First-principles data

We ran GGA-PBEsol on hafnium titanate [P63, no. 173] and found that its elastic stiffness constant C33 is 113.7 GPa, its elastic stiffness constant C44 is 13.91 GPa, its isotropic Poisson ratio (VRH) is 0.416, its longitudinal acoustic velocity (polycrystalline average) is 6.016 km s⁻¹, its isotropic aggregate VS is 2.281 km s⁻¹ and its elastic-constant Debye temperature TD is 257.2 K.

When AgPt2Zn [P4/mmm, no. 123] is calculated with GGA-PBE, the elastic stiffness constant C33 is 215.2 GPa and the elastic stiffness constant C44 is 89.54 GPa.

When scheelite-type PbWO4 [I41/a] is calculated with GGA-PBEsol, the elastic stiffness constant C33 is 95.33 GPa, the elastic stiffness constant C44 is 23.68 GPa, the isotropic Poisson ratio (VRH) is 0.346, the longitudinal acoustic velocity (polycrystalline average) is 3.574 km s⁻¹, the isotropic aggregate VS is 1.732 km s⁻¹ and the elastic-constant Debye temperature TD is 236.0 K.

We ran r²SCAN on AlGaO3 [R32, no. 155] (on the lattice of InAlO3) and found that its elastic stiffness constant C33 is 289.2 GPa, its elastic stiffness constant C44 is 43.57 GPa, its isotropic Poisson ratio (VRH) is 0.275, its longitudinal acoustic velocity (polycrystalline average) is 6.709 km s⁻¹, its isotropic aggregate VS is 3.740 km s⁻¹ and its elastic-constant Debye temperature TD is 565.4 K.

When ε-indium(II) selenide [P-6m2, no. 187] is calculated with PBE+D3(BJ), the elastic stiffness constant C33 is 33.18 GPa and the elastic stiffness constant C44 is 10.30 GPa.

We ran PBE+D3(BJ) on ReSTe [P-6m2, no. 187] and found that its elastic stiffness constant C33 is 69.41 GPa, its elastic stiffness constant C44 is 26.75 GPa and its isotropic Poisson ratio (VRH) is 0.299.

We ran GGA-PBEsol on sodium metatantalate [R3c, no. 161] and found that its elastic stiffness constant C33 is 235.8 GPa, its elastic stiffness constant C44 is 45.69 GPa, its isotropic Poisson ratio (VRH) is 0.287, its longitudinal acoustic velocity (polycrystalline average) is 5.672 km s⁻¹, its isotropic aggregate VS is 3.101 km s⁻¹ and its elastic-constant Debye temperature TD is 451.5 K.

We ran GGA-PBEsol on Li2ZrWO6 [P4/m] and found that its elastic stiffness constant C33 is 471.1 GPa and its elastic stiffness constant C44 is 54.86 GPa.